Calculated properties

## AgAl(112̄0) (#166), slab thickness = 5.8 Å
optB88-vdW results
surface energy γ: 0.8 J/m2

## CaMnZn₂ (#129)
LDA results
magnetization M: 0.7 μB per atom